Computed values

DFT-LDA gives a neutral Ti-on-Mo antisite (site 3 of 3) in TiMo3Ge7Si in Pm (24-atom cell) a density of states within about 0.4 eV of the Fermi level of 0.457 states/eV per atom. DFT (r2SCAN) gives Zr2InAl in I-4m2 a density of states within about 0.4 eV of the Fermi level of 0.573 states/eV per atom. r2SCAN+D3(BJ)-ATM gives Sr4Zn3Ge in Pmm2 a density of states within about 0.4 eV of the Fermi level of 0.692 states/eV per atom. DFT (PBEsol) predicts that substitutional platinum on the cobalt site (Pt_Co) in CoNi3Cu4 in P-4m2 (1 in 4) has a density of states within about 0.4 eV of the Fermi level of 1.068 states/eV per atom, a spin polarisation near the Fermi level of -47.59 %, a net spin moment of the cell of 9.162 μB and a largest spin moment on one atom of 1.677 μB. hybrid DFT (HSE06) gives neutral interstitial nitrogen (N_i) in Zr5N5O2 in C2/m (36-atom cell) a density of states within about 0.4 eV of the Fermi level of 0.074 states/eV per atom. r2SCAN+rVV10 gives MgRh2Al in P4/mmm a density of states within about 0.4 eV of the Fermi level of 0.292 states/eV per atom. SG4 predicts that Ba2MgAl7 in P-4m2 has a density of states within about 0.4 eV of the Fermi level of 0.305 states/eV per atom. DFT (r2SCAN) predicts that substitutional iron on the aluminum site (Fe_Al) (5-fold site) in ordered LaPd2In0.5Al1.5 in C222 (1 in 9) has a density of states within about 0.4 eV of the Fermi level of 0.625 states/eV per atom, a spin polarisation near the Fermi level of -5.43 %, a net spin moment of the cell of 2.922 μB and a largest spin moment on one atom of 3.220 μB. DFT (PBEsol) predicts that Sr2Pd5Au5 in Pmmm has a density of states within about 0.4 eV of the Fermi level of 0.482 states/eV per atom. OFR2 predicts that Re substituting for Ti in Heusler TiCo2Al in Fm-3m (1 in 8) has a density of states within about 0.4 eV of the Fermi level of 0.377 states/eV per atom, a spin polarisation near the Fermi level of 87.13 %, a net spin moment of the cell of 11 μB and a largest spin moment on one atom of 0.932 μB. DFT (r2SCAN) predicts that Mo substituting for Fe in Zr5Fe2Pd in I4/mcm (1 in 8) has a density of states within about 0.4 eV of the Fermi level of 0.883 states/eV per atom. hybrid DFT (HSE06) predicts that substitutional nickel on the rhodium site (Ni_Rh) (13-fold site) in Mg5Rh6P in C2/m (1 in 12) has a density of states within about 0.4 eV of the Fermi level of 0.247 states/eV per atom. DFT (PBEsol) predicts that neutral iridium on the antimony site (Ir_Sb) (4-fold site) in Sr2IrRh4Sb3 in P-4m2 (30-atom cell) has a density of states within about 0.4 eV of the Fermi level of 0.773 states/eV per atom. MS1 gives a neutral Ir vacancy in CaIr2SiGe in I4mm (25-atom cell) a density of states within about 0.4 eV of the Fermi level of 0.328 states/eV per atom. r2SCAN-L gives substitutional chlorine on the oxygen site (Cl_O) in Ca4PtBiO in I4mm (1 in 5) a density of states within about 0.4 eV of the Fermi level of 0.336 states/eV per atom. DFT (r2SCAN) predicts that the ScTe (11-20) surface in P63/mmc (6.1 Å film) has a density of states within about 0.4 eV of the Fermi level of 0.724 states/eV per atom.